Computed values

## Mg2Ir5NiB2 in P4/mbm
r²SCAN+rVV10 results
electronic DOS in a window of about ±0.4 eV centered on the Fermi energy: 0.528 states/eV per atom